Simulation summary

Nb2Co2In intermetallic (P4/mbm, tetragonal) was studied in PET-OMat-S (machine-learned potential), where its average volume per atom equals 15.6 Å³/atom. Within PET-MAD-S 1.6 (machine-learned potential), GaAl4P2As3 (I-4m2, tetragonal) is found to have a lowest optical phonon frequency at Γ (imaginary shown as negative) of 75.77 cm⁻¹. Within GGA-PBEsol, the (110) surface of HfAuAg intermetallic (P4/mmm, tetragonal) (7.5 Å film) is found to have a surface energy γ of 1.42 J m⁻². Within DD-r²SCANH, the neutral F self-interstitial in NaSr3Be3B3O9F4 (R3m, rhombohedral) (46-atom cell) is found to have a calculated widest DOS gap near the Fermi level EF of 5.713 eV, a calculated E_LUMO − E_HOMO of 3.616 eV, a total spin moment per cell of 1 Bohr magnetons and a max. atomic spin moment ms of 0.425 Bohr magnetons. The (010) surface of Ni3Cu intermetallic (C2/m, monoclinic) (4.9 Å film) was studied in HISS, where its calculated electronic band gap equals 0.00 eV. Within HSE06, a Cl substitutional on S in RhSbS (P213, cubic) (12.5% Cl) is found to have a calculated widest DOS gap near the Fermi level EF of 1.140 eV and a calculated E_LUMO − E_HOMO of 0.000 eV. Within r²SCAN, a film, in (110) orientation, of TiV2Mo intermetallic (about 9 Å thick, with Hf for the outermost Ti) is found to have a density of states within about 0.2 eV of the Fermi energy of 1.397 states/eV per atom. the manganese mercury telluride MnHgTe2 (R-3m, rhombohedral) was studied in LDA, where its density of states within about 0.4 eV of the Fermi energy equals 0.453 states/eV per atom, its spin polarization near the Fermi level equals 16.66 % and its max. atomic spin moment ms equals 3.619 Bohr magnetons. A neutral Zr vacancy (next to 3 Al, 12 Ni and 1 Zr) in Zr3Ni8Al (Cm) (36-atom cell) was studied in GGA-PBEsol, where its density of states within about 0.4 eV of the Fermi energy equals 0.791 states/eV per atom. The (100) surface of Ag3PSe4 (Pmn21, orthorhombic) (7.8 Å film) was studied in r²SCAN, where its surface energy γ equals 0.26 J m⁻². Within HSE06, a neutral Se monovacancy (3-fold site) in scandium zirconium selenide ScZr4Se8 (R-3m, rhombohedral) (26-atom cell) is found to have a density of states within about 0.4 eV of the Fermi energy of 0.407 states/eV per atom. Within GGA-PBEsol, the beryllium mercury sulfide BeHg3S4 (P-43m, cubic) is found to have a median optical transition energy E_med of 3.900 eV. the copper tantalum niobium oxide Cu3TaNbO8 (P1, triclinic) was studied in r²SCAN (remark: not the ground state), where its magnetic moment equals 0.23 μB per atom. Within PET-OMAD-S (machine-learned potential), the (10-10) surface of aluminum tin oxide AlSnO3 (P-31m, trigonal) (8.6 Å film) is found to have a surface energy γ of 1.17 J m⁻². A neutral Mo monovacancy (site 2 of 2) in niobium molybdenum nitride Nb2Mo3N5 (P-6m2, hexagonal) (40-atom cell, from the pure elements) was studied in GGA-PBEsol, where its formation enthalpy equals 1.20 eV. The (100) surface of Pd2AgSn8 intermetallic (C2/m, monoclinic) (8.2 Å film) was studied in GGA-PBEsol, where its surface energy γ equals 0.68 J m⁻². Within HSE06, a neutral Ba monovacancy in barium yttrium hafnium oxide Ba2YHfO6 (Fm-3m, cubic) (40-atom cell) is found to have a density of states within about 0.4 eV of the Fermi energy of 0.703 states/eV per atom. The (11-20) surface of magnesium mercury zinc telluride MgHg2Zn2Te5 (R3m, rhombohedral) (4.5 Å film) was studied in GGA-PBEsol, where its E_vac − E_CBM equals 3.46 eV. Within GGA-PBEsol, a neutral Li interstitial in titanium orthosilicate (F-43m, cubic) (24-atom cell) is found to have a total spin moment per cell of 1 Bohr magnetons and a max. atomic spin moment ms of 0.176 Bohr magnetons. Bi3GaS3Te2Se (Pm, monoclinic) was studied in r²SCAN50, where its calculated electronic band gap equals 3.11 eV. Within GGA-PBEsol, a neutral Ni monovacancy (site 4 of 7) in CoPdNi10 intermetallic (Imm2, orthorhombic) (36-atom cell) is found to have a density of states within about 0.4 eV of the Fermi energy of 1.496 states/eV per atom, a spin polarization near the Fermi level of -68.03 %, a total spin moment per cell of 24.91 Bohr magnetons and a max. atomic spin moment ms of 1.842 Bohr magnetons. Within GGA-PBEsol, Ba4Mg3 intermetallic (I4/mmm, tetragonal) is found to have an average volume per atom of 42.6 Å³/atom. Within HISS, the (0001) surface of Mg4PdZn2 (R-3m) (7.2 Å film) (remark: doubtful) is found to have a work function Φ of 3.46 eV. A neutral Al monovacancy (site 1 of 6) in GaAl6N3P4 (R3m, rhombohedral) (42-atom cell) was studied in HISS, where its calculated E_LUMO − E_HOMO equals 0.000 eV. The (100) surface of Au4Cu3 (I4/mmm) (4.4 Å film) was studied in optPBE-vdW (remark: doubtful: it includes the strain energy of another functional's geometry), where its surface energy γ equals 1.21 J m⁻². A neutral N interstitial in ruthenium palladium silicide RuPdSi4 (R-3m, rhombohedral) (24-atom cell, from the pure elements) was studied in PET-MAD-S 1.6 (machine-learned potential), where its formation enthalpy equals 0.44 eV. Within r²SCAN+rVV10, a Co substitutional on W (6-fold site) in tungsten arsenide W2As3 (C2/m, monoclinic) (1 in 12) is found to have a density of states within about 0.4 eV of the Fermi energy of 0.349 states/eV per atom. Hg7Se2Te5 (P1, triclinic) was studied in HSEsol+SOC, where its calculated E_LUMO − E_HOMO equals 0.054 eV. The (010) surface of ordered RbCl0.8I0.2 (C2/m, monoclinic) (9.4 Å film) was studied in r²SCAN, where its calculated lowest direct bandgap equals 4.353 eV. Within HSE06, a La substitutional on Y in Mg3Y3PdGa2 intermetallic (P31m, trigonal) (1 in 9) is found to have a density of states within about 0.4 eV of the Fermi energy of 0.570 states/eV per atom. Within SOGGA, a neutral Ag vacancy (site 3 of 3) in Ag5Zn2Ga4 (P-1) (33-atom cell, from the pure elements) (remark: doubtful: it includes the strain energy of another functional's geometry) is found to have a formation enthalpy of 0.92 eV. Li substituting for In (6-fold site) in Pd2In3 (P-3m1) (1 in 18) was studied in HSEsol (remark: doubtful), where its density of states within about 0.4 eV of the Fermi energy equals 0.232 states/eV per atom.